Computed values

Formula	Symmetry	Theory	Result
AgNaO4Sc2	#166	r2SCAN	theoretical Eg (direct) 3.03 eV
Ba3Cu2Ni	#63	r2SCAN	cell volume per atom 33 A^3/atom